First-principles data

Within HSE06 on r²SCAN geometries, F-43m 3C-SiC with 1.56% Ge occupancy of the Si site (7.6×10²⁰ cm⁻³) (regularly spaced neutral dopants, constrained to the pristine r2SCAN cell, no SO coupling) (remark: this method missed its lab check) is found to have a calculated dopant-induced band-gap change ΔEg between host-derived band edges of 0.004 eV. the gas-phase dissociative electron attachment e⁻ + Mo(tBu)Cl5 → Mo(tBu)Cl4 + Cl⁻ was studied in B2GP-PLYP-D3(BJ)//ωB97X-D3(BJ) (remark: not checked against measurements; the neutral has a lower form), where its Eth (thermochemical, 0 K) equals -1.86 eV. Within harmonic transition-state theory on rev-vdW-DF2, the splitting of MoO(OH)* into MoO* and OH* on the Mo3Si(110) surface with silicon as the outermost layer (remark: this method missed its lab check on barriers) is found to have a log₁₀ of the forward rate constant kf (s⁻¹) at 200 °C of 4.6, a log₁₀ of the forward rate constant kf (s⁻¹) at 300 °C of 6.1, a log₁₀ of the forward rate constant kf (s⁻¹) at 400 °C of 7.2 and a log10 of the site-normalized backward rate constant in s⁻¹ at unit coverages, 300 °C of 9.2. surface decomposition of C2H2* to CHC* + H* on the Si termination of TiSi2(111) in the C54 phase was studied in rev-vdW-DF2 (remark: not checked against measurements), where its ΔE_rxn (species adsorbed separately) equals 0.58 eV. the elementary step AlH(CH3)2* → AlH(CH3)* + CH3* on Al3Sc(111) with mixed Al/Sc termination was studied in harmonic transition-state theory on optB88-vdW//rev-vdW-DF2 (remark: the same calculation in rev-vdW-DF2 missed its lab check on barriers), where its log₁₀ of the forward rate constant kf (s⁻¹) at 200 °C equals 8.0, its log₁₀ of the forward rate constant kf (s⁻¹) at 300 °C equals 8.8, its log₁₀ of the forward rate constant kf (s⁻¹) at 400 °C equals 9.4, its log10 of the site-normalized backward rate constant in s⁻¹ at unit coverages, 300 °C equals 7.5 and its log10 of the reaction probability per gas-surface collision at 300 °C equals 0.0. Within PBEsol (partly with r²SCAN force constants) + T-matrix and Boltzmann transport, an arsenic dopant on an aluminum site in 2H-AlN (charge state -2, off-center As, free-carrier scattering neglected, defect concentration 1×10²⁰ cm⁻³, directionally averaged) (remark: the same calculation in r2SCAN missed its lab check on dopants that give free carriers; the defect's scattering is probably a little low; from a small supercell, whose images affect the defect strongly) is found to have a lattice thermal conductivity κL at 200 K of 107 W/mK, a lattice thermal conductivity κL at 400 K of 69.3 W/mK and a lattice thermal conductivity κL at 600 K of 53.7 W/mK. Within PBE0-D3(BJ)//ωB97X-D3(BJ), the gas-phase dissociative ionization e⁻ + GeH2(OMe) → GeH2 + OCH3⁺ (rearranged) + 2 e⁻ (remark: not checked against measurements) is found to have an Eth (thermochemical, 0 K) of 9.94 eV. Within transition-state theory on r²SCAN+rVV10, a single Mo adatom on Al(111) (remark: this method missed its lab check on barriers; functionals disagree on its spin) is found to have a per-path rate constant for hopping in the lowest-barrier direction at 25 °C of 5.4e+10 s⁻¹ and a per-path rate constant for hopping in the lowest-barrier direction at 100 °C of 1.2e+11 s⁻¹. Within LAK on r²SCAN geometries, a Ga atom (bonded to 4 O; 3.87 Å from the defect) at an O vacancy holding two H (charge 0; as two H on metals; the missing O was bonded to 2 In, 1 Ga and 1 Zn; nearest metals In at 1.8 Å, Ga at 2.1 Å, Zn at 2.4 Å, In at 2.4 Å and In at 3.4 Å) in amorphous In-Ga-Zn-O (In:Ga:Zn = 2:3:1) (remark: such values missed their lab check; a learned potential made the glass) is found to have a ⁷¹Ga quadrupole coupling constant (C_Q) of -15.1 MHz. The I2 stacking fault on (0001) in GaN in P63mc (with 2×10²⁰ free holes per cm³) was studied in DFT (r2SCAN), where its excess volume per unit fault area, ΔV/A equals 0.009 Å. Within r²SCAN+rVV10, an N atom (in C2H6N; bonded to 2 C, and to C of the surface) of reacted Sn(NMe2)4 (split into C7H21N3Sn (with CH3 from the slab, with no bond to the surface) and C2H6N (on Si)) on α-cristobalite SiO2(101) with 4.9 Si-CH3 per nm² (coverage 0.61 per nm²) (remark: other products may be lower) is found to have a N–C bond length of 1.46 Å, a N–C(surf) bond length of 1.46 Å and a height z (z = 0 at the top heavy atom of the adsorbate-free surface) of 3.3 Å. Within CCSD(T)//ωB97X-D3(BJ), the gas-phase dissociative electron attachment e⁻ + RuMeCl → RuCl + CH3⁻ (remark: not checked against measurements; a ground state's spin is unsure) is found to have an Eth (thermochemical, 0 K) of 2.29 eV. the reaction Ir(CH2CHCH2)* + H* → Ir* + CH3CHCH2* on Al/Ir-terminated IrAl(110) was studied in rev-vdW-DF2 (remark: a much lower path may exist), where its d(Ir–C) at the transition state for the bond being cleaved equals 2.25 Å, its C-H bond length in the transition state (forming bond) equals 1.47 Å, its TS imaginary mode frequency with a frozen slab (absolute value) equals 746 1/cm, its net adsorbate charge at the transition state from Bader analysis equals -1.12 e and its ZPE correction to the forward barrier equals -0.04 eV. the gas-phase dissociation Ta(OMe) → Ta + OCH3 was studied in ωB97M-V//ωB97X-D3(BJ) (remark: not checked against measurements; includes a large, rough spin-orbit shift; an atom's spin-orbit lowering may be too small), where its energy required to break the bond at T = 0 K equals 4.22 eV. A surface Mo atom (bonded to 10 Mo, and to Cl of the adsorbate; 0.1 Å above the adsorbate-free surface's top heavy atom; one of 8 alike) beside the adsorbed product of the step TiCl2* → TiCl* + Cl* (earlier: TiCl4 dissociates at its bond to Cl, then the fragment gives Cl to the face) on clean Mo(110) (coverage = 0.89/nm2) was studied in RPBE ΔSCF on r²SCAN+rVV10 geometries (remark: its lab check passed, but had no case like this; the product may have lower forms), where its Mo 3d5/2 core-level binding energy relative to EF (calibrated against one experimental peak) equals 227.76 eV and its Mo 3d5/2 BE shift from the substrate signal equals -0.14 eV. Within ωB97M-V//ωB97X-D3(BJ), the gas-phase dissociative ionization e⁻ + Pb(OH)2 → Pb(OH) + OH⁺ + 2 e⁻ (remark: not checked against measurements) is found to have an Eth (thermochemical, 0 K) of 16.34 eV.